{"formula": "Si₃C", "sg": "P3m1, trigonal", "case": "+1.6% biaxial strain in the (0001) plane", "xc": "LDA", "electronic DOS in a window of about ±0.4 eV centered on the Fermi energy [states/eV per atom]": 0.155}
{"formula": "Sn", "sg": "Pm-3m", "xc": "PBE", "remark": "doubtful", "electronic DOS in a window of about ±0.4 eV centered on the Fermi energy [states/eV per atom]": 0.578}